With SevenNet-0 (machine-learned potential), we obtain for Ta8Nb2VMo (No. 139) (remark: without LO-TO splitting) a highest Γ-point phonon frequency of 151 cm⁻¹.
With OFR2, we obtain for ScAuSn (Pnma) a heat of formation of -0.63 eV per atom.
Calculations on MoPd (No. 51) (+4.5% biaxial strain in the (100) plane) with HSE06 yield a calculated energy band gap of 0.00 eV.
With PBEsol, we obtain for V2Fe2PtNi3 (No. 107) a bulk modulus K of 223 GPa.
With r²SCAN, we obtain for WNi2 (No. 63) (+1% biaxial strain in the (001) plane) a length of lattice vector a of 2.630 angstrom, a b lattice parameter of 13.56 angstrom, a lattice parameter c of 4.144 angstrom, a theoretical density of 13.54 g cm⁻³, an average nearest-neighbor distance ⟨dNN⟩ of 2.522 angstrom and a shortest W nearest-neighbour distance of 2.525 angstrom.
With revM06, we obtain for C2H5NO2 (No. 4) (at 4 GPa) a calculated smallest direct gap of 9.139 eV.
Calculations on Si5Sn (No. 65) with PBEsol yield a heat of formation of 0.42 eV per atom.
With HSE06+D3(BJ), we obtain for Ta2PdS6 (No. 12) (remark: doubtful) a calculated smallest direct gap of 0.668 eV.